Simulation summary

We ran LDA on Nb substituting for Ti (next to 4 Al and 8 Ti) in Ti5Zn2Al (space group I4/mmm) (1 in 20) (remark: doubtful: it includes the strain energy of another functional's geometry) and found that its energy of substitution is 0.13 eV.
When the (11-20) surface of Hf2GaC (space group P63/mmc) (6.5 Å film) is calculated with r2SCAN, the calculated energy gap is 0.00 eV.
When a neutral As-on-Sb antisite (site 4 of 4) in GaAl5As2Sb4 (space group P3m1, #156) (48 atoms per supercell, pure elements as reference) is calculated with r2SCAN, the formation energy E_f is -0.67 eV.
We ran r2SCAN on La3Pt2CuIn3 (space group P-62m, #189) and found that its D(E) averaged from about 0.4 eV below to about 0.4 eV above E_F is 0.556 states/eV per atom.
We ran PBEsol on a neutral Te vacancy (site 6 of 6) in Mg2BeCd3Te6 (space group P3m1) (48-atom cell) and found that its calculated widest DOS gap near the Fermi level E_F is 0.462 eV and its calculated electronic gap between occupied and empty levels is 0.462 eV.
When Ba4SbTe2Br (space group I4/mmm, #139) is calculated with PBEsol, the calculated energy gap is 0.48 eV.
When a (110) slab of full-Heusler MgPd2Sb (film thickness 9.1 Å) is calculated with PBEsol (remark: doubtful), the D(E) averaged from about 0.2 eV below to about 0.2 eV above E_F is 0.340 states/eV per atom.
When Pd5Au2Te (space group I4/mmm, #139) is calculated with r2SCAN, the V/N is 16.4 Å^3/atom.